At the r²SCAN+rVV10 level, Sb_5/1T-PtSe2 (monolayer) (most favorable adsorption geometry found, cluster unreacted with the surface) (remark: this method missed its lab check) shows an Eb = (E_slab + n E_atom − E_cluster/slab)/n of 2.33 eV and a binding energy relative to separate adsorbed clusters of 3 and 2 atoms (positive if bound) of 2.19 eV.

According to rev-vdW-DF2, 2-atom Nb cluster on α-cristobalite SiO2(101) with 4.9 F per 100 Å² (most favorable adsorption geometry found, cluster unreacted with the surface) (remark: the same calculation in r2SCAN+rVV10 missed its lab check; rests on an intact structure that is metastable against reacting with the surface; the program warned about an electronic state; a cluster changed between flat and heaped in this method; the flat form isn't level) has an Eb = (E_slab + n E_atom − E_cluster/slab)/n of 3.02 eV.

According to HSE06+D3(BJ)//r²SCAN+rVV10, Nb 4-mer on clean Ge(100) reconstructed p(2×2) with buckled dimers (most favorable adsorption geometry found, cluster unreacted with the surface) (remark: the same calculation in r2SCAN+rVV10 missed its lab check; an atom lies within the surface; the flat form isn't level) has an Eb = (E_slab + n E_atom − E_cluster/slab)/n of 6.10 eV.